Simulation summary

formula & space group & case & functional & remark & electron affinity [eV] \\
\hline
YS$_2$ (001) & P2$_1$/c & 7.7 Å slab & TM & - & 4.2 \\
Hf2ZrSiC4 & P3m1 & (11-20) surface, 8.7 Å film & DFT (r2SCAN) & - & 2.5 \\
TiLu$_2$MgO$_6$ (11-20) & R-3 & 5.4 Å slab & hybrid DFT (HSE06) & - & 2.2 \\
Bi$_2$Ba$_4$O (100) & I4mm & 5.2 Å slab & DFT (PBEsol) & - & 1.6 \\
NaLiZnSe2(001) & C2/m, monoclinic & 7.9-Å-thick slab & optB88-vdW & - & 2.9 \\
PdAg$_2$F$_4$ & - & (010)-oriented slab, thickness: approx. 9 Å, indexing: ordered cell, substitution: H for outermost F & DFT (PBEsol) & - & 5.0 \\
Bi$_2$O$_2$BrI & P4mm & 2D form, 2L & DFT-LDA & doubtful & 5.2 \\
CaFAt & - & substitutional Sb on the Ca site (Sb$_{\mathrm{Ca}}$) in a sheet, 1 of 8 replaced & GAM & doubtful & 4.1 \\
TeAsCl & - & 2D form & DFT (PBEsol) & doubtful & 3.7 \\
AuKBr$_3$ & - & (100)-oriented slab, thickness: approx. 11 Å, indexing: ordered cell, substitution: Cl for outermost Br & hybrid DFT (HSE06) & - & 5.0 \\
Ag$_2$MgSiSSe$_3$ (010) & Cm & 12.2 Å slab & hybrid DFT (HSE06) & - & 3.9 \\
beta-PbO$_2$ (110) & P4$_2$/mnm & 7.1 Å slab & hybrid DFT (HSE06) & - & 7.4 \\
HfGeO4 & P21212 & (001) surface, 11.0 Å film & DFT (r2SCAN) & - & 2.0 \\
MgBe2S3 & Cc & (010) surface, 10.9 Å film & PBEsol+D3(BJ) & - & 2.9 \\
Hf$_2$SSe$_3$ & Pmn2$_1$ & 2D form, 3L & mTASK & doubtful & 4.5 \\
PtSe$_2$ & R-3m & 2D form, 5L & hybrid DFT (HSE06) & - & 4.6 \\
alpha-TeO$_2$ (101) & P4$_1$2$_1$2 & 8.1 Å slab & DFT-LDA & - & 4.0 \\
GaAuTe$_3$ (010) & P-1 & 6.4 Å slab & BLYP & - & 3.9 \\
Pt$_3$TeS$_4$Se & - & neutral antisite Se on the S sublattice (Se$_{\mathrm{S}}$) (site 2 of 2) in a sheet, supercell of 36 atoms & DFT (r2SCAN) & doubtful & 4.0 \\
In5GaTeSe5 & - & neutral Te-on-Se antisite (site 2 of 5) in a sheet, 36-atom cell & hybrid DFT (HSE06) & - & 3.9 \\
Hf2Pt2S3Se5 & - & As substituting for S (site 1 of 3) in a sheet, 1 in 9 & hybrid DFT (HSE06) & - & 5.0 \\
ZnHgSSe (110) & P222$_1$ & 16.3 Å slab & HISS & - & 4.3 \\
Pb$_3$S$_2$Br$_2$ & - & (001)-oriented slab, thickness: approx. 8 Å, indexing: ordered cell, substitution: Cl for outermost Br & WC & - & 3.6 \\
TiZrO$_4$ & - & (110)-oriented slab, ~7 Å slab cut parallel to the {100} planes of the tetragonal parent structure & DFT (PBEsol) & - & 4.9 \\